1. a-InGaZnO (In:Ga:Zn = 4:2:3), O atom (neighbours Ga at 1.81 Å (which has 4 O), Zn at 1.90 Å (4 O), Zn at 1.91 Å (4 O); 3.33 Å from the defect) at an O vacancy holding one H (charge +1; as H on metal; the missing O was bonded to 3 In and 1 Zn; nearest metals In at 1.9 Å, Zn at 2.0 Å, In at 2.5 Å, In at 3.1 Å and Zn at 3.5 Å): r2SCAN (remark: such values missed their lab check; a learned potential made the glass) oxygen-17 quadrupolar coupling C_Q 4.67 MHz, asymmetry η_Q of the quadrupole coupling tensor 0.80
2. non-crystalline InGaZnO4 formed by cooling at 3 kelvin per picosecond, O atom (bonded to 2 In, 1 Ga and 1 Zn at 2.01 to 2.19 Å), quenched sample no. 4, free of defects: r2SCAN with semicore states (remark: such values missed their lab check; a learned potential made the glass) oxygen-17 quadrupolar coupling C_Q 2.14 MHz
3. a-InGaZnO (In:Ga:Zn = 2:1:3), O atom (bonded to 2 In, 1 Ga and 1 Zn at 1.87 to 2.22 Å), quenched sample no. 1, free of defects: r2SCAN (remark: such values missed their lab check; a learned potential made the glass) oxygen-17 quadrupolar coupling C_Q -2.66 MHz, asymmetry η_Q of the quadrupole coupling tensor 0.73
4. a-In-Zn-O (cation ratio In:Zn = 1:1), O atom (bonded to 2 In and 2 Zn; 3.13 Å from the defect) at an O vacancy (charge 0; the missing O was bonded to 2 In and 2 Zn; nearest metals Zn at 1.6 Å, In at 2.0 Å, Zn at 2.1 Å, In at 2.3 Å and Zn at 3.4 Å): r2SCAN (remark: such values missed their lab check; a learned potential made the glass; it may ionize in a larger cell; the sign means little, as η is near 1) oxygen-17 quadrupolar coupling C_Q 1.76 MHz, asymmetry η_Q of the quadrupole coupling tensor 0.96
5. a-InGaZnO (In:Ga:Zn = 2:1:1), O atom (bonded to 3 In; 2.84 Å from the defect) at an O vacancy holding one H (charge +1; as H on metal; the missing O was bonded to 3 In and 1 Zn; nearest metals Zn at 1.9 Å, In at 2.2 Å, In at 2.4 Å, In at 2.6 Å and In at 3.5 Å): r2SCAN (remark: such values missed their lab check; a learned potential made the glass) oxygen-17 quadrupolar coupling C_Q 6.30 MHz, asymmetry η_Q of the quadrupole coupling tensor 0.39
6. a-In-Ga-O (cation ratio In:Ga = 1:2), O atom (neighbours Ga at 1.88 Å (which has 5 O), Ga at 2.02 Å (6 O), In at 2.17 Å (6 O), In at 2.33 Å (6 O); 2.68 Å from the defect) at an O vacancy (charge +2; the missing O was bonded to 1 In and 2 Ga; nearest metals Ga at 2.1 Å, In at 2.1 Å, Ga at 2.2 Å, Ga at 2.6 Å and Ga at 3.4 Å): HSE06 on r2SCAN geometries (remark: such values missed their lab check; a learned potential made the glass; includes a lasting rearrangement of the glass) oxygen-17 quadrupolar coupling C_Q 0.49 MHz, asymmetry η_Q of the quadrupole coupling tensor 0.36
7. a-InGaZnO (In:Ga:Zn = 2:1:2), O atom (neighbours Zn at 2.05 Å (which has 4 O), Zn at 2.06 Å (4 O), In at 2.13 Å (5 O), In at 2.38 Å (5 O); 2.29 Å from the defect) at an O vacancy holding one H (charge +1; as H on metal; the missing O was bonded to 3 In and 1 Ga; nearest metals Ga at 1.8 Å, In at 2.4 Å, In at 2.5 Å, In at 2.5 Å and Ga at 3.6 Å): LAK on r2SCAN geometries (remark: such values missed their lab check; a learned potential made the glass) oxygen-17 quadrupolar coupling C_Q -2.80 MHz, asymmetry η_Q of the quadrupole coupling tensor 0.58
8. amorphous Ga-Zn oxide (Ga:Zn = 1:5), O atom (bonded to 4 Zn; 3.57 Å from the defect) (the lower in coupling of 2 such) at an O vacancy holding one H (charge -1; as H on metal; the missing O was bonded to 4 Zn; nearest metals Zn at 1.4 Å, Zn at 1.6 Å, Zn at 1.8 Å, Zn at 2.2 Å and Zn at 3.6 Å): HSE06 on r2SCAN geometries (remark: such values missed their lab check; a learned potential made the glass; metals trap two of the electrons, and in HSE06 such forms are almost never as stable as charge +1) oxygen-17 quadrupolar coupling C_Q -3.06 MHz
9. a-InGaZnO (In:Ga:Zn = 1:2:1), O atom (bonded to 2 Ga and 1 Zn; 2.76 Å from the defect) at an O vacancy holding one H (charge -1; as H on metal; the missing O was bonded to 3 Ga; nearest metals Ga at 1.4 Å, Zn at 2.0 Å, Ga at 2.3 Å, Zn at 3.0 Å and Ga at 3.2 Å): LAK on r2SCAN geometries (remark: such values missed their lab check; a learned potential made the glass; metals trap two of the electrons, and in HSE06 such forms are almost never as stable as charge +1) oxygen-17 quadrupolar coupling C_Q 4.87 MHz
10. a-InGaZnO (In:Ga:Zn = 5:1:6), O atom (bonded to 2 In, 1 Ga and 1 Zn; 2.96 Å from the defect) at interstitial H (charge -1; as H on metal; nearest metals Zn at 1.7 Å, Zn at 1.8 Å, Zn at 2.7 Å, Zn at 3.1 Å and Zn at 3.2 Å): r2SCAN (remark: such values missed their lab check; a learned potential made the glass; usually not the lowest form at this charge) oxygen-17 quadrupolar coupling C_Q -2.62 MHz, asymmetry η_Q of the quadrupole coupling tensor 0.50
11. amorphous Ga2O3, O atom (bonded to 3 Ga; 3.51 Å from the defect) at an O vacancy holding one H (charge +1; as H on metal; the missing O was bonded to 3 Ga; nearest metals Ga at 1.9 Å, Ga at 2.2 Å, Ga at 2.3 Å, Ga at 3.3 Å and Ga at 3.7 Å): HSE06 on r2SCAN geometries (remark: such values missed their lab check; a learned potential made the glass) oxygen-17 quadrupolar coupling C_Q 6.49 MHz
12. a-In-Ga-O (cation ratio In:Ga = 3:1), O atom (bonded to 3 In and 1 Ga; to 2 In and 1 Ga without the defect; 2.39 Å from the defect) at an O vacancy holding two H (charge 0; as two H on metals; the missing O was bonded to 2 In and 2 Ga; nearest metals Ga at 2.1 Å, In at 2.1 Å, Ga at 2.2 Å, In at 2.5 Å and Ga at 3.3 Å): LAK on r2SCAN geometries (remark: such values missed their lab check; a learned potential made the glass) oxygen-17 quadrupolar coupling C_Q 2.01 MHz
13. amorphous In-Ga oxide (In:Ga = 2:1), O atom (bonded to 4 In; 2.64 Å from the defect) at interstitial H (charge -1; as H on metal; nearest metals In at 1.9 Å, In at 1.9 Å, In at 2.8 Å, In at 3.0 Å and In at 3.3 Å): HSE06 on r2SCAN geometries (remark: such values missed their lab check; a learned potential made the glass; usually not the lowest form at this charge; includes a lasting rearrangement of the glass) oxygen-17 quadrupolar coupling C_Q 2.60 MHz
14. a-InGaZnO (In:Ga:Zn = 3:1:2), O atom (bonded to 2 In, 1 Ga and 1 Zn; to 1 In, 1 Ga and 1 Zn without the defect; 3.54 Å from the defect) at an O vacancy (charge +2; the missing O was bonded to 2 In and 1 Zn; nearest metals Zn at 2.0 Å, In at 2.3 Å, In at 2.6 Å, Ga at 3.2 Å and Zn at 3.3 Å): r2SCAN (remark: such values missed their lab check; a learned potential made the glass; the sign means little, as η is near 1) oxygen-17 quadrupolar coupling C_Q 2.19 MHz, asymmetry η_Q of the quadrupole coupling tensor 0.91
15. amorphous In-Ga-Zn oxide (In:Ga:Zn = 1:4:1), O atom (neighbours Ga at 1.85 Å (which has 4 O), Zn at 1.89 Å (4 O), In at 2.05 Å (5 O); 3.82 Å from the defect) at an O vacancy (charge +2; the missing O was bonded to 1 In and 2 Ga; nearest metals Ga at 1.7 Å, Ga at 2.1 Å, In at 2.8 Å, Zn at 3.0 Å and Ga at 3.4 Å): HSE06 on r2SCAN geometries (remark: such values missed their lab check; a learned potential made the glass) oxygen-17 quadrupolar coupling C_Q 5.40 MHz, asymmetry η_Q of the quadrupole coupling tensor 0.28
16. a-In-Ga-O (cation ratio In:Ga = 1:5), O atom (bonded to 4 Ga; to 3 Ga without the defect; 4.00 Å from the defect) at an O vacancy holding one H (charge -1; as H on metal; the missing O was bonded to 3 Ga; nearest metals Ga at 1.6 Å, In at 1.8 Å, Ga at 2.1 Å, Ga at 3.1 Å and Ga at 3.4 Å): HSE06 on r2SCAN geometries (remark: such values missed their lab check; a learned potential made the glass; metals trap two of the electrons, and in HSE06 such forms are almost never as stable as charge +1; the sign means little, as η is near 1) oxygen-17 quadrupolar coupling C_Q 1.52 MHz
17. amorphous In-Ga-Zn oxide (In:Ga:Zn = 2:2:1), O atom (bonded to 1 In, 1 Ga and 1 Zn at 1.81 to 2.04 Å), defect-free, quenched sample 5: HSE06 on r2SCAN geometries (remark: such values missed their lab check; a learned potential made the glass) oxygen-17 quadrupolar coupling C_Q 6.51 MHz
18. a-InGaZnO (In:Ga:Zn = 1:1:2), O atom (bonded to 1 Ga and 2 Zn at 1.82 to 1.93 Å), quenched sample no. 2, free of defects: LAK on r2SCAN geometries (remark: such values missed their lab check; a learned potential made the glass) oxygen-17 quadrupolar coupling C_Q 3.31 MHz
19. a-InGaZnO (In:Ga:Zn = 3:1:1), O atom (bonded to 3 In and 1 Ga at 1.83 to 2.33 Å), quenched sample no. 4, free of defects: r2SCAN with semicore states (remark: such values missed their lab check; a learned potential made the glass) oxygen-17 quadrupolar coupling C_Q -2.93 MHz
20. amorphous In2O3, O atom (bonded to 4 In; 2.67 Å from the defect) at an O vacancy holding two H (charge +2; as one H on metal and a hydroxyl; the missing O was bonded to 4 In; nearest metals In at 2.0 Å, In at 2.1 Å, In at 2.7 Å, In at 2.8 Å and In at 3.8 Å): HSE06 on r2SCAN geometries (remark: such values missed their lab check; a learned potential made the glass) oxygen-17 quadrupolar coupling C_Q -2.52 MHz
21. a-InGaZnO (In:Ga:Zn = 1:3:6), O atom (bonded to 1 In and 3 Zn; 3.09 Å from the defect) at an O vacancy (charge 0; the missing O was bonded to 1 Ga and 3 Zn; nearest metals Zn at 1.4 Å, Zn at 1.6 Å, Zn at 2.0 Å, Ga at 2.5 Å and Zn at 2.9 Å): LAK on r2SCAN geometries (remark: such values missed their lab check; a learned potential made the glass) oxygen-17 quadrupolar coupling C_Q 1.92 MHz
22. a-In-Zn-O (cation ratio In:Zn = 1:2), O atom (bonded to 4 Zn at 1.95 to 2.11 Å), quenched sample no. 1, free of defects: r2SCAN with semicore states (remark: such values missed their lab check; a learned potential made the glass) oxygen-17 quadrupolar coupling C_Q 3.10 MHz
23. amorphous In-Zn oxide (In:Zn = 1:3), O atom (bonded to 1 In and 3 Zn at 1.99 to 2.19 Å), defect-free, quenched sample 4: LAK on r2SCAN geometries (remark: such values missed their lab check; a learned potential made the glass) oxygen-17 quadrupolar coupling C_Q 4.07 MHz
24. a-Ga-Zn-O (cation ratio Ga:Zn = 1:2), O atom (bonded to 1 Ga and 3 Zn; 2.80 Å from the defect) at an O vacancy holding one H (charge -1; as H on metal; the missing O was bonded to 2 Ga and 1 Zn; nearest metals Zn at 1.6 Å, Ga at 1.8 Å, Zn at 3.0 Å, Ga at 3.2 Å and Zn at 3.3 Å): LAK on r2SCAN geometries (remark: such values missed their lab check; a learned potential made the glass; metals trap two of the electrons, and in HSE06 such forms are almost never as stable as charge +1) oxygen-17 quadrupolar coupling C_Q -1.89 MHz
25. a-In-Zn-O (cation ratio In:Zn = 2:1), O atom (bonded to 4 In at 2.14 to 2.28 Å) (the 3rd highest in coupling of 3 such), quenched sample no. 1, free of defects: LAK on r2SCAN geometries (remark: such values missed their lab check; a learned potential made the glass) oxygen-17 quadrupolar coupling C_Q -1.83 MHz